| formula | method | remark | rate per path of hopping in the second easiest direction (25 °C) [s⁻¹] | rate per path of hopping in the second easiest direction (100 °C) [s⁻¹] | rate per path of hopping in the second easiest direction (250 °C) [s⁻¹] | rate per path of hopping in the second easiest direction (400 °C) [s⁻¹] |
|---|---|---|---|---|---|---|
| one adsorbed Co atom on an Cu(110) substrate | transition-state theory on RPBE with r2SCAN+rVV10's prefactor | the same calculation in r2SCAN+rVV10 missed its lab check on barriers | 5e-10 | 1.3e-05 | 1.3 | 810 |
| Ni/Cl/Si(100)-(2×1) (single Ni adatom, one Cl per dimer atom) | transition-state theory on HSE06//r2SCAN+rVV10 with r2SCAN+rVV10's prefactor | the same calculation in r2SCAN+rVV10 missed its lab check on barriers; it lies within the top layers, so is no ordinary adatom | 2.9e-07 | 0.0022 | 59 | 17000 |